Compound, System, Method, Remark, Ru 3d5/2 chemical shift referenced to the substrate's own Ru 3d5/2 line [eV]
bare (110) face of RuAl, "surface Ru atom (bonded to 6 Al and 4 Ru, and to Cl and Hf of the adsorbate; 0.2 Å above the adsorbate-free surface's top heavy atom) beside reacted HfCl4 (split into Cl3Hf (on Al and Ru) and Cl (on Al and Ru)), at a coverage of 1.00/nm²", PBEsol ΔSCF on r2SCAN+rVV10 geometries, "its lab check passed, but had no case like this; other products may be lower", 0.15